LDA predicts that GaPd2Cu (space group Fm-3m, No. 225) has a density of electronic states g(E) within roughly 0.2 eV on either side of the Fermi level of 0.439 states/eV per atom and a mean carrier speed at the Fermi energy of 6.944 10⁵ m/s.